Ga2TeS (space group R3m), freestanding sheet, 1-layer / PBEsol+D3 / theoretical E_gap 1.05 eV
NaAuTe (space group P63/mmc) / PBE / theoretical E_gap 0.00 eV